Calculated properties

TASK run on AgCoF4 (Cmmm), (010) surface, 14.5 Å thick (remark: not the ground state) finished: highest spin moment of any atom = 3.258 μB
HSE06 run on La2GdAl3F18 (Immm) finished: highest spin moment of any atom = 6.840 μB
AM05 run on In2Al5P3As4 (R3m), Si substituting for P (next to 4 Al), 1 in 9 finished: highest spin moment of any atom = 0.092 μB
r²SCAN run on CrI3, two-dimensional crystal finished: highest spin moment of any atom = 3.188 μB